Al [Fm-3m], intrinsic stacking fault on (111), under 2% tensile biaxial strain in the plane
functional: LDA on r²SCAN geometries
remark: not checked against measurements
fault energy: 136 mJ/m²